Computed values

3R-TaS$_2$ (R3m, no. 160) / SCAN / density of states N(E) averaged over approximately E$_F$ ± 0.2 eV 0.706 states/eV per atom / mean Fermi speed 2.855 10⁵ m/s
rhombohedral Ti$_2$Hf$_2$C$_3$N (R3m, no. 160), at a pressure of 6 GPa / optB88-vdW / density of states N(E) averaged over approximately E$_F$ ± 0.2 eV 0.177 states/eV per atom
rhombohedral NbSiCSn (R3m, no. 160) / PBE / density of states N(E) averaged over approximately E$_F$ ± 0.2 eV 0.580 states/eV per atom / mean Fermi speed 4.471 10⁵ m/s
ZrTaSiGe (Pmm2) / AM05 / density of states N(E) averaged over approximately E$_F$ ± 0.2 eV 0.440 states/eV per atom
monoclinic NiFeB$_2$ (P2$_1$/m, no. 11), under uniaxial strain of +0.8% in the [001] direction / PBEsol / density of states N(E) averaged over approximately E$_F$ ± 0.2 eV 0.435 states/eV per atom / E(ε) − E(0) 0.414 meV atom⁻¹ / σ (uniaxial, tension positive) 1.294 GPa
Heusler Co$_2$FeGe / r2SCAN (remark: doubtful) / density of states N(E) averaged over approximately E$_F$ ± 0.2 eV 0.155 states/eV per atom / spin polarisation in the vicinity of the Fermi level 98.56 %
orthorhombic CoMnB$_2$ (Pmn2$_1$, no. 31), +1% axial strain along [100] at fixed cross-section / LDA / density of states N(E) averaged over approximately E$_F$ ± 0.2 eV 0.468 states/eV per atom / spin polarisation in the vicinity of the Fermi level -53.03 % / maximum local spin moment 1.852 Bohr magnetons
trigonal PbWS$_2$Se$_2$ (P3m1, no. 156) / PBE / density of states N(E) averaged over approximately E$_F$ ± 0.2 eV 0.587 states/eV per atom
rock salt ErSb (Fm$\bar{3}$m, no. 225), under biaxial strain of +1% in the (111) plane / LDA / density of states N(E) averaged over approximately E$_F$ ± 0.2 eV 8.404 states/eV per atom / mean Fermi speed 0.427 10⁵ m/s / spin polarisation in the vicinity of the Fermi level -94.44 % / maximum local spin moment 2.517 Bohr magnetons; vs expt.: unstrained ErSb (Fm-3m): ordered moment 7 μB (for Er)
tetragonal ThSbTe (P4/nmm, no. 129), under biaxial strain of +2% in the (100) plane / LDA (remark: doubtful) / density of states N(E) averaged over approximately E$_F$ ± 0.2 eV 0.508 states/eV per atom
tetragonal Pb$_2$Pd (I4/mcm, no. 140), under uniaxial strain of +1.5% in the [001] direction / PBEsol / density of states N(E) averaged over approximately E$_F$ ± 0.2 eV 0.517 states/eV per atom
hexagonal Ir$_3$LaSi$_2$ (P6/mmm, no. 191) / WC / density of states N(E) averaged over approximately E$_F$ ± 0.2 eV 0.318 states/eV per atom
rhombohedral WVCN (R3m, no. 160), under uniaxial strain of +2% in the [0001] direction / PW91 / density of states N(E) averaged over approximately E$_F$ ± 0.2 eV 0.444 states/eV per atom / mean Fermi speed 4.417 10⁵ m/s / E(ε) − E(0) 3.815 meV atom⁻¹ / σ (uniaxial, tension positive) 6.120 GPa
B2 CoFe (Pm$\bar{3}$m, no. 221) / PW91 / density of states N(E) averaged over approximately E$_F$ ± 0.2 eV 0.748 states/eV per atom / mean Fermi speed 3.780 10⁵ m/s / spin polarisation in the vicinity of the Fermi level -57.73 % / maximum local spin moment 2.760 Bohr magnetons; vs expt.: ordered moment 2.9 μB (for Fe)
monoclinic HfZrSiPd (Pm, no. 6) / PBEsol / density of states N(E) averaged over approximately E$_F$ ± 0.2 eV 0.711 states/eV per atom
tetragonal Al$_4$Au$_4$ZrBa (P4mm, no. 99) / optB88-vdW / density of states N(E) averaged over approximately E$_F$ ± 0.2 eV 0.516 states/eV per atom
SnNbMoSe6 (P3m1), at 8 GPa / LDA / density of states N(E) averaged over approximately E$_F$ ± 0.2 eV 0.378 states/eV per atom
SrHfP2 (R-3m), at 0.5 GPa / LDA / density of states N(E) averaged over approximately E$_F$ ± 0.2 eV 0.159 states/eV per atom / mean Fermi speed 6.198 10⁵ m/s
cubic PtReSb (F$\bar{4}$3m, no. 216), keeping the MnPtSb lattice / LDA / density of states N(E) averaged over approximately E$_F$ ± 0.2 eV 1.760 states/eV per atom / mean Fermi speed 2.372 10⁵ m/s / spin polarisation in the vicinity of the Fermi level -4.63 % / maximum local spin moment 0.457 Bohr magnetons
cubic NbAlPbLaO$_6$ (F$\bar{4}$3m, no. 216), at a pressure of 20 GPa / PBE / density of states N(E) averaged over approximately E$_F$ ± 0.2 eV 0.479 states/eV per atom
rhombohedral In$_2$Li$_3$ (R$\bar{3}$m, no. 166) / optB88-vdW / density of states N(E) averaged over approximately E$_F$ ± 0.2 eV 0.221 states/eV per atom
trigonal Ga$_3$NAs$_2$ (P3m1, no. 156) / LDA / density of states N(E) averaged over approximately E$_F$ ± 0.2 eV 0.101 states/eV per atom
HfCrFe2 (P4/mmm), -3.6% uniaxial strain along [001] / LDA / density of states N(E) averaged over approximately E$_F$ ± 0.2 eV 1.227 states/eV per atom / mean Fermi speed 1.873 10⁵ m/s
PtGe (P213) / PBEsol / density of states N(E) averaged over approximately E$_F$ ± 0.2 eV 0.313 states/eV per atom